Computed values

formula & space group & system & functional & remark & change of the net moment by a vacancy [μB] \\
\hline
LaN$_2$OTa & P1 & neutral N vacancy (VN) & r²SCAN & - & 0.00 \\
BaCuDyTe$_3$ & Cmcm & neutral Cu vacancy (VCu) & r2SCAN+rVV10 & 4f moments left out & 0.00 \\
CoGeY & Pnma & neutral Y vacancy (VY) & r²SCAN & - & 0.61 \\
HfAsSe & Immm & neutral Hf vacancy & r2SCAN+rVV10 & - & 0.00 \\
V2CuC & P63/mmc & neutral C vacancy & r²SCAN & - & 0.00 \\
As$_3$NSn$_2$Zn$_2$ & C2 & neutral Zn vacancy (VZn) & r²SCAN & - & 0.00 \\
Cu$_2$GeMgTe$_4$ & I$\bar{4}$2m & neutral Cu vacancy (VCu) & r2SCAN+rVV10 & - & 0.00 \\
Cu$_2$O$_2$Pb & C2/c & neutral O vacancy (VO) & r²SCAN & - & 0.00 \\
Y3Ag4Zn4 & Immm & neutral Y vacancy & r²SCAN & - & 0.00 \\
AsLiO$_5$V & Pnma & neutral O vacancy (Vac$_{O}$) & r2SCAN+U & - & 0.00 \\
AuSe$_4$Y$_5$ & I4/m & neutral Se vacancy (VSe) & r²SCAN & - & 0.00 \\
CaGa$_6$Rh & P4/mmm & neutral Ga vacancy (VGa) & r²SCAN & - & 0.00 \\
Ti5Si2C3 & R-3m & neutral Si vacancy & r²SCAN & - & 0.11 \\
Zr3Ru4Ga & P4/mmm & neutral Ru vacancy & r²SCAN & - & 0.00 \\
BaCu$_2$Se$_2$ & I4/mmm & neutral Cu vacancy (VCu) & r²SCAN & - & 0.00 \\
SrPbSe2 & P4/mmm & neutral Pb vacancy & r2SCAN+rVV10 & - & 0.00 \\
Hf$_2$N$_2$Ti & Immm & neutral N vacancy (VN) & r²SCAN & - & 0.00 \\
CdCuGaS$_3$ & Cm & neutral S vacancy (VS) & r²SCAN & - & 0.00 \\
La$_2$Mn$_2$O$_3$Se$_2$ & I4/mmm & neutral O vacancy (VO) & r²SCAN & - & 0.00 \\
monoclinic FeGeU & P2$_1$/m & neutral Fe vacancy (VFe) & r²SCAN & - & 1.95 \\
LiAgIn2S4 & I-4 & neutral Ag vacancy & r2SCAN+rVV10 & - & 0.00 \\
GeIr$_2$Tb$_2$ & C2/c & neutral Tb vacancy (VTb) & r²SCAN & 4f moments left out & 0.00 \\
BaIn2P2 & P21/m & neutral In vacancy & r2SCAN+rVV10 & - & 0.00 \\
Rh & Fm-3m & neutral Rh vacancy & r2SCAN+rVV10 & - & 0.00 \\